First-principles data

We ran r²SCAN molecular dynamics on a struck N lattice atom in BN [#216] (primary knock-on atom with 4 bonds to B, initial kinetic energy 29.7 eV, directed along [1 0.08 0.09], 55° from head-on with a bonded neighbor, aimed 0.5 Å wide of the N atom 3.6 Å ahead, one 184-atom simulation at 0 K) and found that its number of B lattice sites left unoccupied is 0.00, its number of N lattice sites left unoccupied is 1, its number of surviving interstitials, off-site atoms and antisites is 2, its number of atoms relocated to another lattice site of their own species is 0.00 and its final distance of the primary recoil atom from its original lattice site is 3.0 Å.